Computed values

the reactant complex of the gas-phase ligand exchange RhCl(CO)2 + Al(C2H5)3 → Rh(C2H5)(CO)2 + Al(C2H5)2Cl, singlet / ωB97X-D3(BJ) / Al–Cl separation for the bond created by the reaction 3.40 Å / Mayer bond order of the new Al–Cl bond made by the reaction 0.00
gaseous AlCl(NHMe), name: chloro(methylamido)aluminium / ωB97X-D3(BJ) / d(Al–Cl) 2.117 Å / d(Al–N) 1.768 Å / Cl–Al–N angle 116 deg
reactant-side complex (gas-phase ligand exchange, CuCl + AlH(CH₃)₂ → CuH + Al(CH₃)₂Cl), singlet / ωB97X-D3(BJ) / Al–Cl separation for the bond created by the reaction 2.36 Å / Mayer bond order of the new Al–Cl bond made by the reaction 0.57
reactant adduct in the vapor-phase protolysis step AlCl₃ + HCOOH → Al(HCOO)Cl₂ + HCl, singlet / ωB97X-D3(BJ) / Al-Cl internuclear distance for the bond broken in going from reactants to products 2.16 Å / Al-Cl Mayer bond order (bond broken by the reaction) 0.96 / H-O internuclear distance for the bond broken in going from reactants to products 1.01 Å / H-O Mayer bond order (bond broken by the reaction) 0.84 / Al–O separation for the bond created by the reaction 1.88 Å / Mayer bond order of the new Al–O bond made by the reaction 0.61
gaseous AlCl(OSiMe3), name: chloro(trimethylsiloxo)aluminium / ωB97X-D3(BJ) / d(Al–Cl) 2.116 Å / d(Al–O) 1.678 Å / Cl–Al–O angle 118 deg
gaseous AlCl2(NCO)⁻, doublet, anion of: dichloro(isocyanato)aluminium / ωB97X-D3(BJ) / Al–Cl interatomic distance (central atom to ligand) 2.188 Å / d(Al–N) 1.848 Å / Cl–Al–Cl angle 108 deg / Cl–Al–N angle 107 deg
post-reaction complex for the gas-phase ligand metathesis RuCl₄ + AlH₃ → RuHCl₃ + AlH₂Cl, singlet / ωB97X-D3(BJ) / Al–Cl separation for the bond created by the reaction 2.08 Å / Mayer bond order of the new Al–Cl bond made by the reaction 1.22
the product complex of the gas-phase ligand exchange AlCl3 + Al(N(CH3)2)3 → Al(N(CH3)2)Cl2 + Al(N(CH3)2)2Cl, singlet / ωB97X-D3(BJ) / Al–Cl separation for the bond created by the reaction 2.13 Å / Mayer bond order of the new Al–Cl bond made by the reaction 1.17